compound & symmetry & observed & theory & result \\
\hline
BeZn2CdS4 & P-42m & - & PET-OMAD-S+D3(BJ) (machine-learned potential) & second-order elastic constant C$_{44}$ 43.94 GPa; Poisson's ratio (Hill) 0.325; polycrystalline longitudinal elastic wave velocity v$_{l}$ 5.379 km/s; speed of sound (shear waves, polycrystal) 2.740 km/s; Debye temperature Θ$_{D}$ from the average sound velocity 345.4 K \\
CaScSb & P4/nmm, No. 129 & - & PET-OMAD-S (machine-learned potential) & second-order elastic constant C$_{44}$ 29.29 GPa; Poisson's ratio (Hill) 0.233; polycrystalline longitudinal elastic wave velocity v$_{l}$ 4.565 km/s; speed of sound (shear waves, polycrystal) 2.695 km/s; Debye temperature Θ$_{D}$ from the average sound velocity 298.9 K \\
NaInGeF$_{6}$ & P312, No. 149 & - & PET-MAD-S 1.6 (machine-learned potential) & second-order elastic constant C$_{44}$ 8.01 GPa; Poisson's ratio (Hill) 0.386; polycrystalline longitudinal elastic wave velocity v$_{l}$ 3.150 km/s; speed of sound (shear waves, polycrystal) 1.359 km/s; Debye temperature Θ$_{D}$ from the average sound velocity 177.4 K \\
TiNiGa & I4mm, No. 107 & - & MACE-MPA-0 (machine-learned potential) & second-order elastic constant C$_{44}$ 86.57 GPa; Poisson's ratio (Hill) 0.334; polycrystalline longitudinal elastic wave velocity v$_{l}$ 5.459 km/s; speed of sound (shear waves, polycrystal) 2.727 km/s; Debye temperature Θ$_{D}$ from the average sound velocity 378.2 K \\
YHfTaO$_{6}$ & P4$_{2}$nm, No. 102 & - & MACE-MPA-0+D3(BJ) (machine-learned potential) & second-order elastic constant C$_{44}$ 73.75 GPa; Poisson's ratio (Hill) 0.315; polycrystalline longitudinal elastic wave velocity v$_{l}$ 6.335 km/s; speed of sound (shear waves, polycrystal) 3.292 km/s; Debye temperature Θ$_{D}$ from the average sound velocity 465.8 K \\
FrNa2AsS4 & I-42m & - & PET-MAD-S 1.6 (machine-learned potential) & second-order elastic constant C$_{44}$ 1.79 GPa; Poisson's ratio (Hill) 0.397; polycrystalline longitudinal elastic wave velocity v$_{l}$ 3.049 km/s; speed of sound (shear waves, polycrystal) 1.260 km/s; Debye temperature Θ$_{D}$ from the average sound velocity 137.4 K \\
Mo$_{2}$SSe$_{2}$Te & R3m, No. 160 & - & MACE-MPA-0+D3(BJ) (machine-learned potential) & second-order elastic constant C$_{44}$ 10.42 GPa; Poisson's ratio (Hill) 0.287 \\
Ag$_{2}$AlBSe$_{4}$ & I$\bar{4}$, No. 82 & - & PET-OMAD-S (machine-learned potential) & second-order elastic constant C$_{44}$ 14.23 GPa; Poisson's ratio (Hill) 0.385; polycrystalline longitudinal elastic wave velocity v$_{l}$ 4.069 km/s; speed of sound (shear waves, polycrystal) 1.759 km/s; Debye temperature Θ$_{D}$ from the average sound velocity 213.4 K \\
Ti$_{4}$C$_{2}$SbAs & P$\bar{6}$m2, No. 187 & - & PET-OMat-S (machine-learned potential) & second-order elastic constant C$_{44}$ 102.1 GPa; Poisson's ratio (Hill) 0.275; polycrystalline longitudinal elastic wave velocity v$_{l}$ 6.432 km/s; speed of sound (shear waves, polycrystal) 3.583 km/s; Debye temperature Θ$_{D}$ from the average sound velocity 490.5 K \\
tetragonal SrMoO$_{4}$ & - & C44 34.9 GPa (tetragonal, single crystal, 298 K), Poisson's ratio 0.301 (Hill average from single-crystal elastic constants, ultrasonic pulse), longitudinal speed of sound 5.079 km/s (Hill average from single-crystal elastic constants, ultrasonic pulse), transverse speed of sound 2.83 km/s (298 K, Hill average from single-crystal elastic constants, ultrasonic pulse), Debye temperature 252 K (scheelite, from elastic constants) & r2SCAN & second-order elastic constant C$_{44}$ 36.45 GPa; highest Γ-point phonon frequency of the simulation cell 896.8 1/cm; Poisson's ratio (Hill) 0.290; polycrystalline longitudinal elastic wave velocity v$_{l}$ 5.091 km/s; speed of sound (shear waves, polycrystal) 2.768 km/s; Debye temperature Θ$_{D}$ from the average sound velocity 375.5 K \\
In$_{5}$Al$_{2}$Sb$_{7}$ & I$\bar{4}$m2, No. 119 & - & PET-OMat-S (machine-learned potential) & second-order elastic constant C$_{44}$ 26.96 GPa; Poisson's ratio (Hill) 0.288; Vickers hardness H$_{V}$ from an empirical formula 2.970 GPa; polycrystalline longitudinal elastic wave velocity v$_{l}$ 3.606 km/s; speed of sound (shear waves, polycrystal) 1.969 km/s; Debye temperature Θ$_{D}$ from the average sound velocity 200.6 K \\
Pd$_{2}$AgS$_{3}$ & P$\bar{3}$m1, No. 164 & - & PBEsol & second-order elastic constant C$_{44}$ 19.87 GPa; Poisson's ratio (Hill) 0.363; polycrystalline longitudinal elastic wave velocity v$_{l}$ 3.918 km/s; speed of sound (shear waves, polycrystal) 1.815 km/s; Debye temperature Θ$_{D}$ from the average sound velocity 233.9 K \\
GaInSe$_{2}$ & R3m, No. 160 & - & PET-MAD-S 1.6 (machine-learned potential) & second-order elastic constant C$_{44}$ 11.25 GPa; Poisson's ratio (Hill) 0.262; polycrystalline longitudinal elastic wave velocity v$_{l}$ 2.964 km/s; speed of sound (shear waves, polycrystal) 1.683 km/s; Debye temperature Θ$_{D}$ from the average sound velocity 189.6 K \\
RaNaSF & P4/nmm, No. 129 & - & PET-MAD-S 1.6 (machine-learned potential) & second-order elastic constant C$_{44}$ 8.81 GPa; Poisson's ratio (Hill) 0.363; polycrystalline longitudinal elastic wave velocity v$_{l}$ 3.365 km/s; speed of sound (shear waves, polycrystal) 1.561 km/s; Debye temperature Θ$_{D}$ from the average sound velocity 181.6 K \\
HfNb2Au9 & P-3m1 & - & MACE-MPA-0 (machine-learned potential) & second-order elastic constant C$_{44}$ 16.96 GPa; Poisson's ratio (Hill) 0.438; polycrystalline longitudinal elastic wave velocity v$_{l}$ 3.288 km/s; speed of sound (shear waves, polycrystal) 1.096 km/s; Debye temperature Θ$_{D}$ from the average sound velocity 140.5 K \\
Ca2TeH2 & I4/mmm & - & PET-MAD-S 1.6 (machine-learned potential) & second-order elastic constant C$_{44}$ 25.38 GPa; Poisson's ratio (Hill) 0.198; polycrystalline longitudinal elastic wave velocity v$_{l}$ 4.796 km/s; speed of sound (shear waves, polycrystal) 2.943 km/s; Debye temperature Θ$_{D}$ from the average sound velocity 363.3 K \\
NaRhTe$_{2}$ & P$\bar{3}$m1, No. 164 & - & PBEsol & second-order elastic constant C$_{44}$ 20.29 GPa; Poisson's ratio (Hill) 0.278; polycrystalline longitudinal elastic wave velocity v$_{l}$ 3.526 km/s; speed of sound (shear waves, polycrystal) 1.954 km/s; Debye temperature Θ$_{D}$ from the average sound velocity 222.3 K \\
HfTiCu$_{4}$In$_{2}$ & P4/mmm, No. 123 & - & PET-OMat-S (machine-learned potential) & second-order elastic constant C$_{44}$ 73.09 GPa; Poisson's ratio (Hill) 0.323; polycrystalline longitudinal elastic wave velocity v$_{l}$ 4.386 km/s; speed of sound (shear waves, polycrystal) 2.241 km/s; Debye temperature Θ$_{D}$ from the average sound velocity 297.8 K \\
RbClF & I4/mmm & - & SevenNet-0 (machine-learned potential) & second-order elastic constant C$_{44}$ 2.57 GPa; Poisson's ratio (Hill) 0.345; polycrystalline longitudinal elastic wave velocity v$_{l}$ 3.006 km/s; speed of sound (shear waves, polycrystal) 1.463 km/s; Debye temperature Θ$_{D}$ from the average sound velocity 164.4 K \\
GaAl$_{3}$N$_{4}$ & I$\bar{4}$2m, No. 121 & - & PET-OMAD-S (machine-learned potential) & second-order elastic constant C$_{44}$ 157.3 GPa; Poisson's ratio (Hill) 0.258; Vickers hardness H$_{V}$ from an empirical formula 16.68 GPa; polycrystalline longitudinal elastic wave velocity v$_{l}$ 9.196 km/s; speed of sound (shear waves, polycrystal) 5.253 km/s; Debye temperature Θ$_{D}$ from the average sound velocity 788.3 K \\
Fe$_{3}$Ni$_{4}$Ga & P4/mmm, No. 123 & - & SevenNet-0 (machine-learned potential) & second-order elastic constant C$_{44}$ 67.34 GPa; Poisson's ratio (Hill) 0.375; polycrystalline longitudinal elastic wave velocity v$_{l}$ 5.045 km/s; speed of sound (shear waves, polycrystal) 2.254 km/s; Debye temperature Θ$_{D}$ from the average sound velocity 334.8 K \\
SrMgCu$_{2}$Zn$_{2}$ & P$\bar{3}$m1, No. 164 & - & PET-OMAD-S (machine-learned potential) & second-order elastic constant C$_{44}$ 21.48 GPa; Poisson's ratio (Hill) 0.281; polycrystalline longitudinal elastic wave velocity v$_{l}$ 4.092 km/s; speed of sound (shear waves, polycrystal) 2.259 km/s; Debye temperature Θ$_{D}$ from the average sound velocity 281.3 K \\
Ga$_{4}$AlAs$_{3}$Sb$_{2}$ & R3m, No. 160 & - & PET-MAD-S 1.6 (machine-learned potential) & second-order elastic constant C$_{44}$ 32.79 GPa; Poisson's ratio (Hill) 0.245; Vickers hardness H$_{V}$ from an empirical formula 5.458 GPa; polycrystalline longitudinal elastic wave velocity v$_{l}$ 4.580 km/s; speed of sound (shear waves, polycrystal) 2.663 km/s; Debye temperature Θ$_{D}$ from the average sound velocity 299.9 K \\
Cd$_{4}$HgS$_{5}$ & R3m, No. 160 & - & PET-OMat-S (machine-learned potential) & second-order elastic constant C$_{44}$ 15.39 GPa; Poisson's ratio (Hill) 0.347; polycrystalline longitudinal elastic wave velocity v$_{l}$ 3.865 km/s; speed of sound (shear waves, polycrystal) 1.869 km/s; Debye temperature Θ$_{D}$ from the average sound velocity 210.2 K \\